crystal & space group & system & method & remark & result \\
\hline
a single Zr adatom at a B step (with a triangular microfacet) of Ti(0001) & - & - & PBEsol & - & minimum Ti distance at the step's foot 2.53 Å; absolute Hirshfeld spin magnetic moment at the base of the step 0.00 Bohr magnetons \\
hydroxylated anatase TiO₂(001) with 4.7 terminal OH/nm² & - & reaction O-H* + SiH2Cl2 → O-SiH2Cl* + HCl (first ligand exchange), 1.28 nm² cell & RPBE//r²SCAN+rVV10 & not checked against measurements & ΔE_rxn from the separated reactants to the separated products, at the most favourable site found 0.05 eV \\
regular O atom near the interface of amorphous SiO2 on rutile SnO2(101) & - & 1.9 Å into the amorphous SiO2 from interface 1, total charge +1, reaction: O-H → H on another O, sought towards the channel's middle & HSE06 + transition-state theory with a kT/h prefactor & one path at one site in one model; a route with other bond changes is lower; not checked against measurements & lg(kf/s⁻¹), ZPE-corrected, at 125 °C 0.8; lg(kf/s⁻¹), ZPE-corrected, at 400 °C 6.0; log10 of the backward rate constant in s⁻¹, including ZPE correction, at 125 °C 10.5; log10 of the backward rate constant in s⁻¹, including ZPE correction, at 400 °C 11.7 \\
Ga1 N1 & - & defect pair of a fluorine dopant on a nitrogen site and a boron dopant on a gallium site, charge +1, spin 1/2, about C1 symmetry, nucleus: Ga with 4 N at 1.93 to 1.96 Å, 3.15 Å from the atom with the most spin & HSE06 & this charge is never the stable one; the isotropic part lacks core polarization & isotropic hyperfine parameter a(⁶⁹Ga) 87.6 MHz; ⁶⁹Ga anisotropic hyperfine parameter b (A∥ = a + 2b) 3.57 MHz \\
clean α-Al₂O₃(0001) & - & Nb atom (bonded to 5 Cl, and to 3 O of the surface) of intact adsorbed NbCl5, coverage 0.73 per nm² & r²SCAN+rVV10 & at best metastable, as a reacted form is lower & shortest Nb–Cl bond length 2.37 Å; longest Nb–Cl bond length 2.62 Å; shortest Nb(adsorbate)–O(surface) bond length 2.13 Å; longest adsorbate–surface Nb–O bond 2.36 Å; z − z(top heavy atom of the adsorbate-free surface) 1.7 Å \\
RuOF₄* → RuF₄* + O* on Ru(0001) precovered with 23.6 B/nm² & - & 1.02 nm² cell & harmonic transition-state theory on optB88-vdW//rev-vdW-DF2 & the same calculation in rev-vdW-DF2 missed its lab check on clean surfaces' barriers; the layer has a lower arrangement that the search missed; the surface itself rearranges; the layer rearranges into a higher form than its reference, and a lower one may exist; the search may have missed a lower arrangement of the layer; may be too fast, as any rise to the separated fragments isn't counted; further bonds break past the saddle & base-10 logarithm of the reactive sticking coefficient at 300 °C 0.0 \\
the gas-phase dissociative electron attachment e⁻ + Co(NH2)(cod) → Co(NH2)⁻ + cod & - & cod: 1,5-cyclooctadiene & B2GP-PLYP-D3(BJ)//ωB97X-D3(BJ) & not checked against measurements; spin-contaminated & 0 K thermochemical limit for the reaction 0.89 eV \\
In1 P1 & F4̄3m & In on P's site at the In core of the 30° Shockley partial, Burgers vector 1/6⟨112⟩, line along ⟨110⟩, glide plane (111), core structure: glide set, with its core atoms paired along the line, one defect per 16.7 Å of line & HSE06 on r²SCAN geometries & not checked against measurements & equilibrium charge state q at the dislocation core for EF = E_VBM + 65% of Eg 0.00 e; ground-state charge of the defect in bulk material away from the dislocation, Fermi level 65% of the gap above the valence band edge 0.00 e; (+2/+1) transition level above the bulk valence band maximum for the defect in bulk material 0.18 eV; (+1/0) transition level above the bulk valence band maximum for the defect in bulk material 0.73 eV; (0/-1) transition level above the bulk valence band maximum for the defect in bulk material 0.97 eV; (-1/-2) transition level above the bulk valence band maximum for the defect in bulk material 1.29 eV \\
Ga1 In1 O4 Zn1 & P2/m & defect pair of interstitial fluorine and a hafnium dopant on an indium site, with its cations ordered, on the In site with 6 O neighbours at a mean 2.19 Å, net spin 1 μB at charge +1 and 0 μB at charge 0, in a metastable form at charge 0 & DD-r²SCAN & such values missed their lab check & Franck–Condon energy EFC in final charge state +1, from the ground-state geometry of initial charge state 0 1.56 eV; Huang–Rhys factor in charge state +1, starting from the geometry of charge state 0 50; ħω_eff, charge state q = +1, along the +1/0 configuration coordinate 28 meV; Franck–Condon energy EFC in final charge state 0, from the ground-state geometry of initial charge state +1 1.75 eV; Huang–Rhys factor in charge state 0, starting from the geometry of charge state +1 53; ħω_eff, charge state q = 0, along the +1/0 configuration coordinate 30 meV \\
amorphous 1:3:6 indium-gallium-zinc oxide & - & Zn atom (bonded to 4 O; 3.71 Å from the defect) at an O vacancy holding one H (charge -1; as H on metal; the missing O was bonded to 2 Ga and 2 Zn; nearest metals Zn at 1.8 Å, Zn at 2.2 Å, Ga at 2.7 Å, Ga at 3.1 Å and Ga at 3.4 Å) & r²SCAN & such values missed their lab check; a learned potential made the glass; it may ionize in a larger cell; metals trap two of the electrons, and in HSE06 such forms are almost never as stable as charge +1 & C_Q (e²qQ/h) of ⁶⁷Zn 29.4 MHz; ηQ 0.41 \\
adsorbate-free Al(111) & - & N atom (in C2H6N; bonded to 2 C, and to Al of the surface) of reacted Sn(NMe2)4 (split into C6H18N3Sn (on Al) and C2H6N (on Al)), coverage 0.91 per nm² & PBEsol ΔSCF on r²SCAN+rVV10 geometries & not checked against measurements; other products may be lower & vacuum-referenced N 1s binding-energy shift (using the adsorbate-free surface work function) relative to N bonded to 2 C and Sn in gaseous Sn(NMe2)4 -1.73 eV \\
diffusion of subsurface O toward the Sc-terminated ScSi(010) surface & - & axes c < a < b, the most weakly bound atom of an adsorbed layer of 5.2 O atoms/nm² (3 per cell), with the others left on the surface, from its most stable site up to 2.15 Å deep to that on the surface & RPBE + harmonic transition-state theory on rescaled rev-vdW-DF2 geometries and vibrations & not checked against measurements & decimal logarithm of the rate constant k in reciprocal seconds at 200 °C 6.7; decimal logarithm of the rate constant k in reciprocal seconds at 300 °C 7.9; decimal logarithm of the rate constant k in reciprocal seconds at 400 °C 8.7 \\